Q: What does TASK on r2SCAN geometries give for Zn-doped InAlP2 (P-4m2, 1.4×10²¹ cm⁻³, 12.5% of Al sites substituted) (ordered alloy, neutral dopants in a periodic supercell, undoped r2SCAN lattice parameters, without SOC) (remark: not checked against measurements)?
A: The distance of EF below the VB edge is 0.261 eV and the EC − EF is 2.825 eV.

Q: What does rev-vdW-DF2 give for an ordered monolayer of the sulfonic acid C8H18O3S (R-SO3H → RSO3* + ½ H2, R = octyl) on clean nickel (111) surface (areal density 3.85 nm⁻², 1-molecule supercell)?
A: The n(gauche) for the tail bonds is 0 per cell, the average number of bonds to the surface is 2 per molecule and the average length of the bonds between the molecule's oxygen and surface nickel is 1.96 Å.

Q: What does rev-vdW-DF2 give for H2 on Rh(211) with 2.2 hfac nm⁻² preadsorbed (1.78 nm² cell, hfac: hexafluoroacetylacetonate) (remark: this method missed its lab check on clean surfaces; it may split as it lands; the search may have missed a lower arrangement of the layer)?
A: The adsorbate binding energy (negative = attractive) is -0.32 eV.

Q: What does r2SCAN meta-GGA give for an O atom (bonded to 1 In, 1 Ga and 1 Zn; 3.84 Å from the defect) at an O vacancy with one H 2.2 Å away (charge -1; as H on metal; the missing O was bonded to 1 In and 3 Zn; the metals nearest to the vacant site are Zn at 1.5 Å, In at 1.9 Å, Zn at 2.4 Å, Zn at 2.5 Å and Zn at 3.7 Å) in amorphous In-Ga-Zn oxide (In:Ga:Zn = 2:1:2) (remark: such values missed their lab check; a learned potential made the glass; metals trap two of the electrons, and in HSE06 such forms are almost never as stable as charge +1)?
A: The ¹⁷O C_Q is 4.47 MHz and the asymmetry ηQ of the quadrupole coupling tensor is 0.45.

Task: estimate the harmonic transition-state theory on RPBE//rev-vdW-DF2 result for SiH3CH3(ads) → CH3(ads) + SiH3(ads) on Si-terminated WSi2(112) (tetragonal phase) precovered with 16.9×10¹⁴ F atoms/cm² (1.24 nm² of surface per periodic cell) (remark: the layer has a lower arrangement that the search missed; the barrier may be too high, as the path starts above the reactants' lowest state; the surface itself rearranges; counts from the reactant's rearranged layer; the top may be too high, as its layer is in a higher form than the reactant's; may include a further rebuilding of the surface; only an estimate, as no saddle converged).
Answer: log10 of the reactive sticking probability at 300 °C, assuming no blocking by the layer -66.2

Q: What does optB86b-vdW on r2SCAN geometries give for Mo impurity in Nb4N3 (I4/mmm, tetragonal) (chemical potentials bounded by the elemental phases or spontaneous vacancy formation, competing compounds not considered) (remark: the same calculation in r2SCAN missed its lab check)?
A: The Q (V_Nb mechanism, equilibrium, Nb-rich, from the most stable site) is 5.50 eV and the Q (V_Nb mechanism, equilibrium, N-rich, from the most stable site) is 3.49 eV.

Q: What does r2SCAN meta-GGA give for polar orthorhombic (Pca21) ZrO2 with Sn on 6.25% of the cation sites (clamped to the polar phase's (001) plane at +2% biaxial strain, in its own lowest orientation, one quasi-random Zr30Sn2O64 cell) (remark: not checked against measurements)?
A: The shortest lattice parameter of the pseudocubic cell is 5.021 Å, the median of the three pseudocubic lattice parameters is 5.169 Å and the longest edge of the pseudocubic cell is 5.403 Å.

Q: What does PBEsol ΔSCF on r2SCAN+rVV10 geometries give for an O atom (in C2CoNO3; bonded to N; accepting an H bond from O) of the adsorbed product of the step Co(CO)3(NO) → Co(CO)2(NO)* + CO on α-cristobalite SiO2(101) with 4.9 single silanols per nm² (coverage 0.61 per nm²) (remark: its lab check passed, but had no case like this; the product may have lower forms)?
A: The binding energy Eb of the oxygen 1s level with respect to the vacuum level of the surface without adsorbates (calibrated to one measured line) is 539.14 eV and the EB(O 1s) − EB(substrate O 1s) is 1.20 eV.